{"compound": "Cr(CO)₆ on OH/H-terminated Si(100)-(2×1), one of each per dimer, with the OH groups all on one side of the dimer row", "system": "coverage 0.85 per nm², intact", "method": "HSE06-D3//r2SCAN+rVV10", "remark": "not checked against measurements; the clean slab may have lower forms", "binding energy to the surface (negative if bound) [eV]": -0.59}